DFT results

## Al6P2As3Sb (Cm), (010) surface, 12.1 Å film
PBE results
ionization potential (IP): 5.2 eV